Calculated properties

| crystal | symmetry | system | method | result |
|---|---|---|---|---|
| HgCdGa3As3Se2 | Cc | - | r²SCAN | shear modulus 29 GPa; Young's modulus of elasticity 75 GPa |
| SnGe5 | P-1 | (2-12) surface | r2SCAN+rVV10 | surface formation energy 1.19 J/m^2 |